{"compound": "HfTi2Rh3Ni2B", "space_group": "Amm2", "method": "MACE-MPA-0 (machine-learned potential)", "energy of formation [eV per atom]": -0.69}